First-principles data

Crystal	Space group	Case	Method	Remark	ω_max(Γ) [cm⁻¹]
BaCu2GeSe4	I222	under biaxial strain of -0.75% in the (001) plane	r2SCAN	without LO-TO splitting	280
AsSc4Se3	Cmmm	-	PET-OMat-S (machine-learned potential)	without LO-TO splitting	251